Calculated properties

formula; symmetry; method; bare conduction-electron plasma energy E_p [eV]; lowest principal unscreened plasma frequency [eV]; position of the lowest plasmon resonance [eV]; −ε_1/ε_2 at 633 nm; solar absorptance of an opaque sample [%]; light transmittance τ_v of a 10 nm layer [%]
D023 MgAg3; I4/mmm; DFT-r2SCAN; 7.56; 6.29; 7.37; 8.2; 13; 58